Calculated properties

LuScTa2O8 in P2, no. 3, neutral V(Ta) (site 1 of 2), 24-atom supercell, referenced to the pure elements; LAK (remark: doubtful: it includes the strain energy of another functional's geometry); formation energy 17.24 eV
Cs2NbClI5 in I4mm, no. 107, neutral V(I) (site 2 of 2), 36-atom supercell, referenced to the pure elements; DFT-r2SCAN; formation energy 1.86 eV
Sr6AgIn in C2/m, no. 12, neutral V(Sr) (13-fold site), 32-atom supercell, referenced to the pure elements; DFT-HSE06 (remark: doubtful: it includes the strain energy of another functional's geometry); formation energy 1.58 eV
In7PAs4Sb2 in P1, neutral As interstitial, 28-atom cell, from the pure elements; mBEEF (remark: doubtful: it includes the strain energy of another functional's geometry); formation energy 2.85 eV
Hf3Co in Cmcm, no. 63, neutral V(Hf) (15-fold site), supercell size: 24 atoms, chemical potential limit: Co-rich; DFT (LDA) (remark: doubtful: it includes the strain energy of another functional's geometry); formation energy 3.13 eV
IrPdSi in F-43m, no. 216, neutral H(i), 48-atom supercell, referenced to the pure elements; DFT-HSE06 (remark: doubtful: it includes the strain energy of another functional's geometry); formation energy 0.42 eV
W3Se2Te4 in P-6m2, no. 187, neutral V(W) (next to 6 Te), 36-atom supercell, referenced to the pure elements; MACE-MPA-0 (machine-learned potential) (remark: doubtful: it includes the strain energy of another functional's geometry); formation energy 1.81 eV
La6Ge2Te3S in P-1, no. 2, neutral V(La) (next to 3 Ge and 3 Te), 36-atom supercell, referenced to the pure elements; DFT-r2SCAN; formation energy 4.16 eV
Sc4Cu2GaAl in R-3m, no. 166, neutral V(Al), 32-atom supercell, referenced to the pure elements; optPBE-vdW (remark: doubtful: it includes the strain energy of another functional's geometry); formation energy 1.83 eV
Ba3MgAg2 in P4/mmm, neutral Ag vacancy, 24-atom cell, from the pure elements; r2SCAN+SOC; formation energy 0.52 eV
TiRuO3 in R-3, no. 148, neutral V(Ti), 40-atom supercell, referenced to the pure elements; DFT-PBEsol; formation energy 4.74 eV
TiTaCu2Ge4 in P4mm, no. 99, neutral V(Ta), 32-atom supercell, referenced to the pure elements; DFT-HSE06 (remark: doubtful: it includes the strain energy of another functional's geometry); formation energy 2.66 eV
double perovskite Ca2AlNbO6, neutral O(i), 40-atom supercell, referenced to the pure elements; r2SCAN+rVV10 (remark: doubtful: it includes the strain energy of another functional's geometry); formation energy 1.57 eV
HfSnS2 in R-3m, neutral Sn vacancy, 36-atom cell, from the pure elements; PET-OMAD-S (machine-learned potential); formation energy 0.19 eV
LaFeAl11 in P-1, no. 2, neutral La(Al) (next to 8 Al and 1 Fe), 26-atom supercell, referenced to the pure elements; DFT-r2SCAN; formation energy 1.84 eV
MgLa2VO6 in R-3, no. 148, neutral antisite vanadium on the La sublattice, 30-atom supercell, referenced to the pure elements; DFT (LDA) (remark: doubtful: it includes the strain energy of another functional's geometry); formation energy 5.52 eV